Computed values

Compound; Functional; G_VRH [GPa]; E_VRH [GPa]; C11 [GPa]; C12 [GPa]; C44 [GPa]
rock-salt BaTe; DFT-LDA; 19.18; 48.78; 88.31; 9.17; 11.27